| Formula | Symmetry | Theory | Result |
|---|---|---|---|
| Cr1 Mn2 V1 | P4/mmm | DFT (r2SCAN) | reflectance trough wavelength 420 nm; reflectivity at the dip wavelength 45 % |
| Ba2 O8 Pb3 | C2/m | DFT (r2SCAN) | K/μ 3.14; longitudinal speed of sound 4.11 km/s; transverse wave speed cT 1.94 km/s; average speed of sound 2.19 km/s; ΘD 249 K; glass limit of κ_lat 0.65 W/mK |
| C1 Mg2 N1 Ti4 | P-3m1 | DFT (r2SCAN) | first-neighbor distance r(Ti–N) 2.08 Å; first-neighbor distance r(Ti–C) 2.10 Å; Mg–Mg nearest-neighbor distance 3.07 Å |
| P2 Rh2 Sc1 | I4/mmm | DFT (r2SCAN) | calculated band gap 0.00 eV |
| C11H14N4O9 | P21 | r2SCAN+rVV10 | heat of formation -0.32 eV per atom |
| Ca2LaZn4 | Immm | DFT (r2SCAN) | main component Vzz of the EFG tensor at Ca -0.31 ×10²¹ V/m²; Ca quadrupolar asymmetry parameter ηQ 0.07; abs(CQ) for Ca 0.304 MHz; max. NQR freq. (Ca) 0.065 MHz; main component Vzz of the EFG tensor at La 4.65 ×10²¹ V/m²; La quadrupolar asymmetry parameter ηQ 0.60 |
| ZnGaCr4S8 | F-43m | DFT (r2SCAN) | ratio of absorption cross-section to particle volume for a small sphere suspended in water at wavelengths of 400 to 700 nm 6.7 μm²/μm³; ratio of absorption cross-section to particle volume for a small sphere suspended in water at wavelengths of 700 to 1350 nm 2.9 μm²/μm³ |
| Co1 Cu1 F5 | C2/c | r2SCAN+U | hole mass parallel to the c-axis 3.7 m₀; mh* normal to the bc plane 14 m₀; mh* (∥ b) 36 m₀ |